Calculated properties

the gas-phase reaction MgCp(OiPr) → MgCp + OiPr | ωB97M-V//PBE0-D3(BJ) (remark: not checked against measurements) | bond dissociation enthalpy, ΔH_298 405.6 kJ/mol | ΔGr at 298 K and 1 bar 363 kJ/mol | ΔGr at 500 K and 1 bar 330 kJ/mol | ΔGr at 700 K and 1 bar 297 kJ/mol
the gas-phase dissociative ionization e⁻ + MgCp(SMe) → MgCp + SMe⁺ + 2 e⁻ | ωB97M-V//ωB97X-D3(BJ) (remark: not checked against measurements) | 0 K thermochemical limit for the reaction 12.53 eV
a-In-Zn-O (cation ratio In:Zn = 1:2), H atom (neighbours Zn at 1.74 Å (which has 3 O), Zn at 1.85 Å (4 O), In at 2.04 Å (4 O); nearest O at 2.58 and 2.65 Å) at an O vacancy holding one H (charge 0; as H on metal; the missing O was bonded to 1 In and 2 Zn; nearest metals Zn at 1.8 Å, Zn at 2.0 Å, In at 2.1 Å, In at 3.2 Å and Zn at 3.3 Å) | HSE06 on r2SCAN geometries (remark: a learned potential made the glass; it may ionize in a larger cell; this form is never the stable one in HSE06) | s-orbital spin population in the atom's PAW sphere 0.003 electrons
Ni(CH3CH(CH3)NCHCNCH(CH3)CH3)(iPr-dad) adsorbed on Si-terminated NiSi2(111), iPr-dad: 1,4-diisopropyl-1,4-diazabutadiene | rev-vdW-DF2 | longest carbon-nitrogen bond length in the adsorbate 1.49 Å | longest nickel-carbon bond length in the adsorbate 2.10 Å | nickel–nitrogen bond length in the adsorbate 1.92 Å
Ag substituting for Al at the Σ3 (112)[1-10] symmetric tilt grain boundary in CsCl-type NiAl, 1.24 solute atoms per nm² | r2SCAN + Landauer transport (remark: this method missed its lab check on pure metals' clean boundaries; may not be converged) | added area-specific resistance vs. the undoped boundary 0.026 fΩ m² | Sharvin-corrected specific resistance 0.317 fΩ m² | mean electron reflectance 24.9 % | G/A (Landauer) 0.7861 ×10¹⁵ S/m²
the 180° domain wall on (110) in polar orthorhombic (Pca21) ZrO2, with the tetragonal pattern reversed and the polar layers in register | r²SCAN (remark: not checked against measurements) | wall energy 172.3 mJ/m² | barrier to translate the whole wall by one step with each O remaining in its original cation tetrahedron 514.3 mJ/m² | difference in polarization between the two sides of the wall, O staying in its cation tetrahedron 103.1 μC/cm²
Ga DB backed by three N atoms near the interface of Si3N4 with the polar faces of Al0.25Ga0.75N, 0.6 Å into the Al0.25Ga0.75N from interface 1, the metal face, (0001), of Al0.25Ga0.75N against Si3N4, total charge 0, reaction: Ga• + H2 → Ga-H + H | LC-ωPBE (remark: one path at one site in one model; the released atom ends up bonded, not free; an end point may not be fully relaxed; the path dips below its start; not checked against measurements) | EIS relative to neutral DB + H2(g) 0.80 eV
gaseous HfOI, name: iodooxohafnium | binary-encounter-Bethe (BEB) theory on Hartree-Fock orbitals with an ωB97M-V threshold (remark: not checked against measurements; Hartree-Fock's electronic state may differ from DFT's) | total electron-impact ionization cross section at 50 eV 10.9 Å² | total electron-impact ionization cross section at 70 eV 11.0 Å² | total electron-impact ionization cross section at 100 eV 10.3 Å² | total electron-impact ionization cross section at 200 eV 7.87 Å² | total electron-impact ionization cross section at 500 eV 4.53 Å² | total electron-impact ionization cross section at 1000 eV 2.72 Å²
a-In-Ga-O (cation ratio In:Ga = 2:1), O atom (bonded to 4 In; to 5 In without the defect; 2.76 Å from the defect) at an O vacancy holding two H (charge +2; as one H on metal and a hydroxyl; the missing O was bonded to 4 In; nearest metals In at 2.1 Å, In at 2.2 Å, In at 2.3 Å, In at 2.6 Å and In at 3.6 Å) | r²SCAN (remark: such values missed their lab check; a learned potential made the glass) | electric quadrupole coupling constant C_Q of the O-17 nucleus -2.32 MHz | asymmetry ηQ of the quadrupole coupling tensor 0.18
monoclinic ZnGaInO4 (#10), W–vacancy defect pair (W_{In}–V_{In}), Ga and Zn ordered in rows, charge 0, on the In site with 6 O at 2.15 to 2.21 Å and the In site with 6 O at 2.17 to 2.23 Å, atom: O with 1 W at 1.83 Å, 1 Ga at 2.07 Å and 1 In at 2.43 Å, 1.8 Å from the defect | r²SCAN | net Bader charge on O in the ground state -1.11 e | Δq_Bader(O) relative to the pristine bulk 0.19 e
gas-phase reaction SnMe(NMe2)3 + HF → SnF(NMe2)3 + CH4 | transition-state theory on ωB97M-V//PBE0-D3(BJ) (remark: not checked against measurements; the barrier from the reactants' complex may be much higher) | log10 of the effective first-order rate constant in s⁻¹ for 100 Pa of coreactant at 200 °C -7.4 | log10 of the effective first-order rate constant in s⁻¹ for 100 Pa of coreactant at 300 °C -5.7 | log10 of the effective first-order rate constant in s⁻¹ for 100 Pa of coreactant at 400 °C -4.5
aqueous-phase F⁻ attack that cleaves the Si–N bond of the SiN_x model cluster Si(NHSiH3)(NH2)2-NHSiH3, 1 M etchant, 3 more waters treated explicitly, associative channel | ωB97M-V/SMD//B3LYP-D4 (remark: this method missed its lab check) | electronic energy of the product complex relative to the isolated reactants -65.6 kJ/mol